Simulation summary

At the r2SCAN with semicore states level, an O atom (bonded to 2 Ga and 1 Zn at 1.84 to 2.05 Å) in amorphous gallium-zinc oxide (2:1 Ga:Zn) (pristine structure from quench run 3) (remark: such values missed their lab check; a learned potential made the glass) shows a ¹⁷O quadrupolar coupling constant C_Q of 6.40 MHz.
According to PBEsol with a finer k-mesh on r2SCAN+rVV10 geometries, a shorted KNbO3-based FeCAP (P4mm phase, (001) orientation) with Au(001) electrodes (16 cation planes, NbO2/KO terminated (bottom/top), fcc Au electrodes strained to the film, abrupt monodomain model, P pointing toward the top interface) (remark: the same calculation in HSE06 missed its lab check; sensitive to the k-mesh; a band edge is near the Fermi level in r2SCAN+rVV10, so carriers may spill into the film) has an electron barrier height for polarization directed away from the interface of 0.14 eV, an electron barrier height for polarization directed toward the interface of 1.20 eV, a φBp at the interface where P points from the electrode into the film of 1.42 eV and a p-type Schottky barrier with polarisation pointing towards the interface of 0.35 eV.
At the HSE06 ΔSCF on r2SCAN+rVV10 geometries level, a Si atom (in H8NSi3; bonded to 3 H and N; one of 2 alike) of reacted trisilylamine (split into FH8NSi3 (with F from the slab, with no bond to the surface) and H (on Si)) on (2×1)-reconstructed Si(100) surface with each dimer atom capped by one F (at a coverage of 0.85/nm²) (remark: not checked against measurements; other products may be lower) shows a Si 2p3/2 photoelectron binding-energy shift ΔEb, taking Si bonded to 3 H and N in gaseous SiH3(NSi2H6) as zero of -0.27 eV.
According to rev-vdW-DF2, an ordered monolayer of the thiol C8H18S (R-SH → RS* + ½ H2, R = octyl) on unmodified nickel (111) (packing density 3.85 molecules/nm², 1 per supercell) (remark: not checked against measurements; uncertain by about 0.2 μB) has a spin moment change Δms of the FM slab on coating of -0.3 μB per molecule.
According to rev-vdW-DF2, the band of the scissor of CH2 bonded to C and Si (one mode per cell) at the reacting site after the step N-H* + Si(nPr)(OMe)3 → N-Si(nPr)(OMe)2* + MeOH on β-Si3N4(0001) with surface densities of 6.0 nm⁻² for NH2 and 6.0 nm⁻² for NH (1.5 nm² per periodic cell) (remark: not checked against measurements; the product may have lower forms) has an IR intensity per cell with the field normal to the surface of 1.0 km/mol.
At the LAK ΔSCF on r2SCAN geometries level, a metal with a share of the trapped electrons at interstitial H (charge -1; with two electrons trapped on metals) in amorphous In-Ga oxide (In:Ga = 1:2) (remark: not checked against measurements; a learned potential made the glass; some sites may ionize in a larger cell; some sites aren't minima in HSE06; most sites include a lasting rearrangement of the glass; most sites are probably less stable than at charge +1) shows a 1σ scatter in ΔEB(In 3d) over 40 sites where the atom is In of 0.26 eV.
According to G0W0@ωB97X-D3(BJ)//ωB97X-D3(BJ), gaseous SnMeEt (name: ethyl(methyl)tin) has a negative of the energy of occupied level 1 relative to vacuum, counted from the highest, degenerate levels grouped of 8.0 eV.
At the rev-vdW-DF2 level, the reaction PFO* → PO* + F* on Co(0001) (remark: this method missed its lab check) shows a forward barrier Ea,fwd, referenced to the adsorbed reactant of 0.77 eV.
According to HSE06 on r2SCAN geometries, an O atom (bonded to 1 In and 2 Ga; 3.46 Å from the defect) at an O vacancy (charge 0; the missing O was bonded to 3 Ga; nearest metals Ga at 1.5 Å, Ga at 1.6 Å, Ga at 2.4 Å, In at 3.4 Å and Ga at 3.4 Å) in amorphous indium-gallium oxide (1:1 In:Ga) (remark: such values missed their lab check; a learned potential made the glass) has a ¹⁷O quadrupolar coupling constant C_Q of 5.74 MHz.
At the r2SCAN+rVV10 level, one He atom in SnO2 with an amorphous structure (at one cell's bottleneck, in a ring of 5 Sn and 5 O atoms, centred 1.83 Å from the nearest atom of the undisturbed glass, closest contact He to O 2.13 Å) (remark: not checked against measurements; a learned potential made the glass) shows an activation energy of permeability (peak of the lowest-barrier path across the glass, gas-phase reference) of 1.07 eV, an activation energy for diffusion, from the most stable site to the top of the easiest path through the glass of 0.96 eV and a zero-point contribution to the permeation barrier of 0.07 eV.
According to PBEsol ΔSCF on r2SCAN+rVV10 geometries, a Cl atom (bonded to Al, and to Hf of the surface; one of 2 alike) of intact adsorbed AlCl3 on non-crystalline HfO2 carrying 6.7 fluorine atoms per nm² of surface (at a coverage of 0.84/nm²) (remark: not checked against measurements; one small patch, and a learned potential made the glass; the surface is metastable, as it has a lower form) has a Cl 2p3/2 core-level shift (CLS) from the line of Cl bound to Al in gas-phase AlCl3 of -0.58 eV.
According to PBEsol ΔSCF on r2SCAN geometries, an O atom (bonded to 1 Si at 1.63 Å, 1 Hf at 2.04 Å and 1 Ti at 2.07 Å; bonded to the added Si; 2.0 Å into the monoclinic HfO2(001) from the electrode's outer plane) at Si on Hf's site (2.9 Å into the monoclinic HfO2(001) from the electrode's outer plane) in a stack of Ti3AlC–monoclinic HfO2–Ti3AlC junction with all three layers (001)-oriented (remark: atoms' shifts narrowly missed their lab check; one small model of the interface; the stack's own moments are left out) has a XPS binding-energy shift of O 1s from the same atom's defect-free value of 0.99 eV, an initial-state part of the defect-induced O 1s BE shift (same atom, with vs. without the defect) of 0.43 eV and a final-state component of the O 1s CLS vs. the same atom in the defect-free cell of 0.56 eV.
At the RPBE//rev-vdW-DF2 level, the reaction N2H4* + Cl* → NH2NH* + HCl* on Rh(211) precovered with 5.6 Cl per nm² (slab cell with a surface area of 1.07 nm²) shows an ETS − EIS, with the reactants adsorbed separately as the initial state of 1.60 eV, an activation energy of the reverse reaction from the separately adsorbed products of 0.76 eV and an ETS(covered) − ETS(clean), both relative to the gas phase of 1.35 eV.
According to HISS, Ni on La's site in hexagonal La2O3 in P-3m1 (net spin 5 μB at charge +2 and 4 μB at charge +1) (remark: the same atoms are lower as another defect; the spin is unsure; from an extrapolated curve; such barriers missed their lab check, and real ones can be far lower) has an Eb,n (classical, CC diagram, q = +2 before capture) of 2.41 eV.
According to RPBE//r2SCAN+rVV10, the reaction O-H* + Pt(MeCp)Me3 → O-Pt(MeCp)Me2* + CH4 (first ligand exchange) on hydroxylated α-Al2O3(0001) surface bearing 15.3 bridging OH per nm² (A_cell = 1.37 nm²) (remark: r2SCAN+rVV10 missed its lab check on barriers) has a barrier height ΔE‡ referenced to the adsorbed reactant state of 2.94 eV, a saddle-point energy relative to the reactant asymptote of 3.22 eV, a reverse barrier height measured from the adsorbed product state of 1.97 eV and an overall barrier Eb (biggest climb from any state to a downstream state, up to and including desorption) of 3.22 eV.
According to r2SCAN on HSE06 geometries, Mg on Ga's site next to interstitial H in zinc-blende GaP in F-43m (charge -1, spin 1/2, about Cs symmetry, nucleus: P with 1 H at 1.55 Å, 3 Ga at 2.34 to 2.49 Å and 1 Mg at 2.49 Å, 2.49 Å from the atom with the most spin) (remark: this charge is never the stable one; the isotropic part lacks core polarization) has an A_iso(³¹P) of 488 MHz and a dipolar ³¹P hyperfine coupling T (A∥ = A_iso + 2T) of -27.3 MHz.